When Ti on the Ca site in NiCaAsN (P4/nmm, no. 129) (1-in-8 replacement) is calculated with PET-OMAD-S (machine-learned potential), the substitution energy is 0.51 eV.
When Sn on the Al site in Al₄ZnNi (Fddd, no. 70) (1-in-16 replacement) is calculated with TM (remark: doubtful: it includes the strain energy of another functional's geometry), the substitution energy is 0.11 eV.
When a neutral Ag vacancy (next to 9 Ag and 5 Ti) in Ag₄Ti₃ (I4/mmm, no. 139) (calculated in a cell of 35 atoms) is calculated with DFT (PBEsol), the density of states within about 0.4 eV of the Fermi level is 0.685 states/eV per atom, the spin polarisation near the Fermi level is 6.42 %, the net spin moment of the cell is 3.167 μB and the largest spin moment on one atom is 0.595 μB.
When a neutral Pd vacancy (4-fold site) in Ga₄Pd₃PtSr₂ (P4̄m2, no. 115) (calculated in a cell of 30 atoms) is calculated with r2SCAN meta-GGA, the mean outward shift of the defect site's first shell of neighbours is -0.153 Å and the largest shift of a host atom is 0.181 Å.
We ran HSE06 hybrid DFT on a neutral Cu-on-Zr antisite in ZrTiCu2Si4 (P4mm) (32-atom cell, from the pure elements) (remark: doubtful: it includes the strain energy of another functional's geometry) and found that its formation energy is 3.97 eV.
We ran HSE06 hybrid DFT on Mo₄W₄Nb₃(110) (C2/m, no. 12) (8.9-Å-thick slab) and found that its work function is 4.42 eV.
When a neutral Ni vacancy in NiCo₅Mn₄ (P4/mmm, no. 123) (calculated in a cell of 40 atoms) is calculated with r2SCAN meta-GGA, the mean outward shift of the defect site's first shell of neighbours is -0.017 Å and the largest shift of a host atom is 0.062 Å.
When AlInZr₂ (I4/mmm, no. 139) is calculated with DFT (PBEsol), the density of states within about 0.2 eV of the Fermi level is 0.701 states/eV per atom, the mean Fermi velocity is 4.282 10⁵ m/s, the shear modulus (Hill average) is 52.42 GPa, the Young's modulus (Hill average) is 135.3 GPa, the elastic constant C11 is 144.9 GPa and the elastic constant C12 is 91.66 GPa.
We ran r2SCAN+D3(BJ) on Al₂InB₂As₅(112̄0) (R3m, no. 160) (7.6-Å-thick slab) and found that its calculated band gap is 1.04 eV.
When a neutral O vacancy (site 2 of 2) in TiCr₂NiO₆ (R3, no. 146) (40-atom supercell, referenced to the pure elements) is calculated with HSE06 hybrid DFT (remark: doubtful: it includes the strain energy of another functional's geometry), the formation energy is 5.35 eV.
When HgCd₂Te₃ (Cc, no. 9) is calculated with r2SCAN meta-GGA, the volume is 35.3 Å³/atom.
When a neutral Pd-on-Zr antisite in Zr3Co2PdAl3 (P31m) (27-atom cell, from the pure elements) is calculated with DFT (PBEsol), the formation energy is 1.16 eV.
We ran r2SCAN meta-GGA on Li on the Pt site in CaF2-type Al₂Pt (1-in-16 replacement) and found that its density of states within about 0.4 eV of the Fermi level is 0.357 states/eV per atom.
We ran r2SCAN meta-GGA on Cd on the Si site (6-fold site) in benitoite-type BaSi₄O₉ (1-in-8 replacement) and found that its substitution energy is 9.40 eV.
When PbMgSSe(112̄0) (P6̄m2, no. 187) (6.0-Å-thick slab) is calculated with SCAN, the ionization energy is 5.12 eV.
We ran r2SCAN+SOC on vanadium on the Ti site (5-fold site) in Ti₅P₃ (P6₃/mcm, no. 193) (1-in-20 replacement) and found that its density of states within about 0.4 eV of the Fermi level is 0.784 states/eV per atom.